Simulation summary

With r2SCAN meta-GGA, we obtain for Y2AlTe2Cl5 (C2/m) a bulk modulus of 10 GPa.
With r2SCAN+rVV10, we obtain for GaCuGe2P4 (No. 7) a bulk modulus of 93 GPa.
With r2SCAN meta-GGA, we obtain for ZrSi2O6 (No. 15) a bulk modulus of 100 GPa.
Calculations on Al4Mg (No. 164) with r2SCAN+rVV10 yield a bulk modulus of 75 GPa.
With r2SCAN+rVV10, we obtain for As2SeS2 (No. 14) a bulk modulus of 20 GPa.
With r2SCAN+rVV10, we obtain for GeIr2S3 (No. 4) a bulk modulus of 186 GPa.
Calculations on Zr4Si7 (P-4m2) with r2SCAN meta-GGA yield a bulk modulus of 133 GPa.
With r2SCAN+U, we obtain for brannerite-type V2CoO6 a bulk modulus of 60 GPa.
With r2SCAN+D4, we obtain for Nb3I8 (No. 156) a bulk modulus of 23 GPa.
Calculations on Zr2MgN3 (No. 164) with r2SCAN meta-GGA yield a bulk modulus of 210 GPa.
Calculations on PdMg2La (No. 63) with r2SCAN meta-GGA yield a bulk modulus of 56 GPa.
With r2SCAN meta-GGA, we obtain for RuVB4 (No. 59) a bulk modulus of 282 GPa.
Calculations on Ta3NbN6 (P63/mcm) with r2SCAN+rVV10 yield a bulk modulus of 221 GPa.
Calculations on VTa3Sr4O12 (No. 229) with r2SCAN meta-GGA yield a bulk modulus of 177 GPa.
With r2SCAN meta-GGA, we obtain for Li2UON2 (P4/mmm) a bulk modulus of 143 GPa.
With r2SCAN+rVV10, we obtain for MgBaTe2O7 (No. 40) a bulk modulus of 89 GPa.